Calculated properties

With r2SCAN, we obtain for ZrFe10Si2 (space group Immm, No. 71) a μ_0M_s of 1.69 T and a spin polarization at the Fermi level of -19 %.

With r2SCAN+rVV10, we obtain for Tl9GdTe6 (space group I4/m, No. 87) a pressure derivative of the band gap of -94.7 meV/GPa, a computed ∂Eg/∂(ln V) of 2.87 eV, a computed volume deformation potential of the minimum direct band gap of 2.17 eV, a d ln M/d ln V of 0.00 and a bulk modulus −V(∂P/∂V) of 30.3 GPa.

Calculations on CsV2Br8 (space group P-1) with r2SCAN+U+rVV10 yield a magnetic moment on the vanadium atom of 1.48 μ_B.

With r2SCAN, we obtain for YFeIr (space group Imma, No. 74) a magnetic moment on the yttrium atom of -0.20 μ_B, a magnetic moment on the iron atom of 2.91 μ_B and a magnetic moment on the iridium atom of 0.33 μ_B.

Calculations on lanthanum copper oxysulfide (space group P4/nmm, No. 129) with r2SCAN yield a B/G ratio of 2.10, a compressional wave velocity of 4.90 km/s, a sound velocity vT (shear mode) of 2.65 km/s, an average sound velocity of 2.95 km/s, a Debye temperature (ΘD) of 343 K and a minimum lattice thermal conductivity κ_min of 0.86 W/(m K).

With r2SCAN, we obtain for K2MgB4N4H20 (space group I4_1/a, No. 88) a number of 3p electrons per potassium atom in filled states of 6.0, a band center ε_3p − E_VBM of occupied K states of -11.91 eV, a number of 2p electrons per boron atom in filled states of 2.5, a band center ε_2p − E_VBM of occupied B states of -1.90 eV, a number of 2p electrons per nitrogen atom in filled states of 4.4 and a band center ε_2p − E_VBM of occupied N states of -3.74 eV.

With HSE06, we obtain for Cs4HTeBr (space group I4mm) a computed Eg (direct) of 2.76 eV, a computed band gap with SOC of 2.52 eV and a computed lowest direct bandgap including spin-orbit interaction of 2.52 eV.

With HSE06, we obtain for γ-triphosphorus pentanitride (space group Imm2, No. 44) a computed Eg (direct) of 4.82 eV and a computed band gap with SOC of 4.13 eV. As measured, P3N5 (amorphous) has an optical gap of 5.1 eV (film, approximate value).